{"formula": "amorphous In2O3", "case": "In atom (bonded to 6 O; 2.83 Å from the defect) at interstitial H (charge +1; as a hydroxyl; nearest metals In at 2.7 Å, In at 2.7 Å, In at 2.8 Å, In at 3.1 Å and In at 3.3 Å)", "xc": "r²SCAN", "remark": "not checked against measurements; a learned potential made the glass; includes a lasting rearrangement of the glass; without the cell's charged background, about 0.2 eV higher per unit of positive charge; with the core hole its sign may differ", "initial-state contribution to the In 1s binding energy shift from the average over In atoms in the defect-free film [eV]": 0.15, "change in the atom's initial-state In 1s binding energy on introducing the defect [eV]": -0.01}
{"formula": "a-InGaZnO4 (low density, 5.24 g/cc)", "case": "In atom (bonded to 5 O; 2.36 Å from the defect) at an O vacancy (charge +2; the missing O was bonded to 1 In and 2 Zn; nearest metals Zn at 2.2 Å, In at 2.4 Å, Zn at 3.0 Å, Ga at 3.1 Å and Ga at 3.2 Å)", "xc": "r²SCAN", "remark": "not checked against measurements; a learned potential made the glass; without the cell's charged background, about 0.2 eV higher per unit of positive charge; with the core hole its sign may differ", "initial-state contribution to the In 1s binding energy shift from the average over In atoms in the defect-free film [eV]": 1.00, "change in the atom's initial-state In 1s binding energy on introducing the defect [eV]": 0.86}
{"formula": "amorphous In-Zn-O with In:Zn = 1:2", "case": "In atom (bonded to 5 O; 3.73 Å from the defect) at an O vacancy (charge +2; the missing O was bonded to 1 In and 3 Zn; nearest metals Zn at 2.0 Å, Zn at 2.2 Å, In at 2.4 Å, Zn at 2.7 Å and Zn at 3.3 Å)", "xc": "r²SCAN", "remark": "not checked against measurements; a learned potential made the glass; includes a lasting rearrangement of the glass; without the cell's charged background, about 0.2 eV higher per unit of positive charge; with the core hole its sign may differ", "initial-state contribution to the In 1s binding energy shift from the average over In atoms in the defect-free film [eV]": 0.14, "change in the atom's initial-state In 1s binding energy on introducing the defect [eV]": -0.05}
{"formula": "amorphous In-Ga-Zn oxide (In:Ga:Zn = 4:2:3)", "case": "In atom (bonded to 6 O; to 5 O without the defect; 2.98 Å from the defect) at interstitial H (charge +1; as a hydroxyl; nearest metals Zn at 2.3 Å, In at 2.6 Å, In at 2.6 Å, Zn at 2.6 Å and In at 3.0 Å)", "xc": "r²SCAN", "remark": "not checked against measurements; a learned potential made the glass; the structure isn't a minimum in HSE06; includes a lasting rearrangement of the glass; without the cell's charged background, about 0.2 eV higher per unit of positive charge; with the core hole its sign may differ", "initial-state contribution to the In 1s binding energy shift from the average over In atoms in the defect-free film [eV]": 0.07, "change in the atom's initial-state In 1s binding energy on introducing the defect [eV]": 0.06}
{"formula": "amorphous In-Ga-Zn oxide (In:Ga:Zn = 2:1:1)", "case": "In atom (bonded to 6 O; to 5 O without the defect; 2.56 Å from the defect) at an O vacancy holding two H (charge +2; as one H on metal and a hydroxyl; the missing O was bonded to 1 In, 1 Ga and 1 Zn; nearest metals Ga at 1.8 Å, Zn at 2.1 Å, In at 2.1 Å, Ga at 3.0 Å and Zn at 3.6 Å)", "xc": "r²SCAN", "remark": "not checked against measurements; a learned potential made the glass; includes a lasting rearrangement of the glass; without the cell's charged background, about 0.2 eV higher per unit of positive charge; with the core hole its sign may differ", "initial-state contribution to the In 1s binding energy shift from the average over In atoms in the defect-free film [eV]": -0.03, "change in the atom's initial-state In 1s binding energy on introducing the defect [eV]": -0.20}
{"formula": "amorphous InGaZnO_x (In/Ga/Zn molar ratio 10/1/1)", "case": "In atom (bonded to 6 O; 2.61 Å from the defect) at interstitial H (charge +1; as a hydroxyl; nearest metals Zn at 2.4 Å, In at 2.6 Å, Ga at 2.6 Å, In at 2.7 Å and In at 2.8 Å)", "xc": "r²SCAN", "remark": "not checked against measurements; a learned potential made the glass; without the cell's charged background, about 0.2 eV higher per unit of positive charge; with the core hole its sign may differ", "initial-state contribution to the In 1s binding energy shift from the average over In atoms in the defect-free film [eV]": 0.34, "change in the atom's initial-state In 1s binding energy on introducing the defect [eV]": 0.16}
{"formula": "amorphous InGaZnO_x (In/Ga/Zn molar ratio 3/1/2)", "case": "In atom (with a share of the trapped electrons; neighbours O at 2.24, 2.26, 2.29, 2.30 and 2.34 Å; nearest metal Ga at 2.61 Å; 2.34 Å from the defect) at interstitial H (charge -1; as a hydroxyl; nearest metals In at 2.3 Å, In at 2.4 Å, In at 2.4 Å, In at 2.8 Å and In at 2.9 Å)", "xc": "r²SCAN", "remark": "not checked against measurements; a learned potential made the glass; it may ionize in a larger cell; metals trap two of the electrons, and in HSE06 such forms are almost never as stable as charge +1; without the cell's charged background, about 0.2 eV higher per unit of positive charge; with the core hole its sign may differ", "initial-state contribution to the In 1s binding energy shift from the average over In atoms in the defect-free film [eV]": 0.29, "change in the atom's initial-state In 1s binding energy on introducing the defect [eV]": 0.29}
{"formula": "amorphous InGaZnO_x (In/Ga/Zn molar ratio 5/1/6)", "case": "In atom (bonded to 6 O; to 7 O without the defect; 2.90 Å from the defect) at interstitial H (charge +1; as a hydroxyl; nearest metals Zn at 2.2 Å, Zn at 2.3 Å, Zn at 2.4 Å, In at 2.8 Å and In at 2.9 Å)", "xc": "r²SCAN", "remark": "not checked against measurements; a learned potential made the glass; without the cell's charged background, about 0.2 eV higher per unit of positive charge; with the core hole its sign may differ", "initial-state contribution to the In 1s binding energy shift from the average over In atoms in the defect-free film [eV]": 0.47, "change in the atom's initial-state In 1s binding energy on introducing the defect [eV]": 0.46}
{"formula": "amorphous In-Zn-O with In:Zn = 5:1", "case": "In atom (neighbours O at 2.12, 2.13, 2.16, 2.23, 2.28 and 2.28 Å; nearest metal In at 2.97 Å), undefected host, quenched structure no. 2", "xc": "r²SCAN", "remark": "not checked against measurements; a learned potential made the glass", "initial-state contribution to the In 1s binding energy shift from the average over In atoms in the defect-free film [eV]": 0.00}
{"formula": "amorphous In-Ga-O with In:Ga = 3:1", "case": "In atom (bonded to 5 O; to 6 O without the defect; 2.26 Å from the defect) at an O vacancy (charge +2; the missing O was bonded to 3 In; nearest metals In at 2.3 Å, In at 2.4 Å, In at 2.5 Å, In at 2.8 Å and Ga at 3.7 Å)", "xc": "r²SCAN", "remark": "not checked against measurements; a learned potential made the glass; without the cell's charged background, about 0.2 eV higher per unit of positive charge; with the core hole its sign may differ", "initial-state contribution to the In 1s binding energy shift from the average over In atoms in the defect-free film [eV]": 0.07, "change in the atom's initial-state In 1s binding energy on introducing the defect [eV]": 0.18}
{"formula": "amorphous In-Ga-Zn oxide (In:Ga:Zn = 3:2:1)", "case": "In atom (with a share of the trapped electrons; neighbours O at 2.13, 2.17 and 2.18 Å; nearest metal In at 2.87 Å; 2.81 Å from the defect) at interstitial H (charge -1; as a hydroxyl; nearest metals Zn at 2.5 Å, Ga at 2.5 Å, In at 2.7 Å, In at 2.8 Å and Ga at 3.0 Å)", "xc": "r²SCAN", "remark": "not checked against measurements; a learned potential made the glass; metals trap two of the electrons, and in HSE06 such forms are almost never as stable as charge +1; without the cell's charged background, about 0.2 eV higher per unit of positive charge; with the core hole its sign may differ", "initial-state contribution to the In 1s binding energy shift from the average over In atoms in the defect-free film [eV]": 0.50, "change in the atom's initial-state In 1s binding energy on introducing the defect [eV]": 0.58}
{"formula": "amorphous In-Ga-O with In:Ga = 1:2", "case": "In atom (bonded to 6 O; 3.97 Å from the defect) at an O vacancy holding one H (charge +1; as H on metal; the missing O was bonded to 1 In and 3 Ga; nearest metals Ga at 2.1 Å, Ga at 2.1 Å, In at 2.2 Å, Ga at 2.4 Å and Ga at 3.2 Å)", "xc": "r²SCAN", "remark": "not checked against measurements; a learned potential made the glass; without the cell's charged background, about 0.2 eV higher per unit of positive charge; with the core hole its sign may differ", "initial-state contribution to the In 1s binding energy shift from the average over In atoms in the defect-free film [eV]": 0.30, "change in the atom's initial-state In 1s binding energy on introducing the defect [eV]": 0.25}